Compound; Symmetry; Method; Result
tetragonal MnPt6Ge; P4/mmm; r2SCAN + SOC; "manganese orbital moment m_orb for S ∥ a 0.028 μ_B; orbital moment of Mn for c-axis magnetisation 0.029 μ_B"
rhombohedral Y2CoOs3; R-3m; r2SCAN + SOC; "orbital moment of Y for c-axis magnetisation -0.017 μ_B; yttrium orbital moment m_orb for S ∥ a -0.007 μ_B"
Rb2NaFeF6; Fm-3m; r2SCAN + SOC; "orbital moment of Fe for c-axis magnetisation 0.012 μ_B; iron orbital moment m_orb for S ∥ a 0.012 μ_B"
tetragonal VCoPdPt; I-4m2; r2SCAN + SOC; "orbital moment of V for c-axis magnetisation 0.013 μ_B; orbital moment of Co for c-axis magnetisation 0.059 μ_B; orbital moment of Pd for c-axis magnetisation 0.014 μ_B; vanadium orbital moment m_orb for S ∥ a 0.007 μ_B; cobalt orbital moment m_orb for S ∥ a 0.068 μ_B"
orthorhombic Cr2MnCo; Pmmm; r2SCAN + SOC; "manganese orbital moment m_orb for S ∥ a 0.011 μ_B; cobalt orbital moment m_orb for S ∥ a 0.034 μ_B; orbital moment of Mn for c-axis magnetisation 0.014 μ_B; orbital moment of Co for c-axis magnetisation 0.040 μ_B"
monoclinic Ni2CoSi; P21/m; r2SCAN + SOC; cobalt orbital moment m_orb for the [−0.61 0 1] spin direction 0.040 μ_B
tetragonal CaCr4C4; I4/m; r2SCAN + SOC; chromium orbital moment m_orb for S ∥ a 0.006 μ_B
NbMoMn4; F-43m; r2SCAN + SOC; "orbital moment μ_L of Mn for b-axis magnetisation 0.008 μ_B; orbital moment of Mn for c-axis magnetisation 0.005 μ_B"
Sc8CoAg2; C2/m; r2SCAN + SOC; cobalt orbital moment m_orb for the [0.08 0 1] spin direction 0.047 μ_B
1T-Li2MnO2; -; r2SCAN + SOC; "manganese orbital moment m_orb for the [0.50 1 −0.23] spin direction 0.002 μ_B; manganese orbital moment m_orb for the [0.42 0.84 1] spin direction 0.002 μ_B"
tetragonal CrMnCo2; I4/mmm; r2SCAN + SOC; "orbital moment of Cr for c-axis magnetisation -0.011 μ_B; orbital moment of Mn for c-axis magnetisation 0.012 μ_B; chromium orbital moment m_orb for S ∥ a -0.004 μ_B; manganese orbital moment m_orb for S ∥ a 0.014 μ_B"
monoclinic Li2MnV(PO4)2; P21/m; r2SCAN + SOC; "manganese orbital moment m_orb for the [1 0 0.29] spin direction 0.002 μ_B; vanadium orbital moment m_orb for the [1 0 0.29] spin direction -0.028 μ_B; manganese orbital moment m_orb for the [1 0 −0.70] spin direction 0.002 μ_B; vanadium orbital moment m_orb for the [1 0 −0.70] spin direction -0.028 μ_B"
tetragonal MoFe4Al3; P4/mmm; r2SCAN + SOC; "orbital moment of Fe for c-axis magnetisation 0.054 μ_B; Fe orbital magnetic moment (spin quantization axis along [1 −1 0]) 0.060 μ_B"
tetragonal MnRhAs; P4/nmm; r2SCAN + SOC; "orbital moment of Mn for c-axis magnetisation 0.024 μ_B; manganese orbital moment m_orb for S ∥ a 0.015 μ_B; rhodium orbital moment m_orb for S ∥ a 0.018 μ_B"
Ca2MnGa3; P63/mmc; r2SCAN + SOC; "orbital moment of Mn for c-axis magnetisation 0.009 μ_B; manganese orbital moment m_orb for S ∥ a 0.012 μ_B"
monoclinic RhPt3Cu; P21/m; r2SCAN + SOC; "orbital moment μ_L of Rh for b-axis magnetisation 0.034 μ_B; orbital moment μ_L of Cu for b-axis magnetisation -0.002 μ_B; rhodium orbital moment m_orb for the [0.02 0 1] spin direction 0.033 μ_B; copper orbital moment m_orb for the [0.02 0 1] spin direction 0.001 μ_B"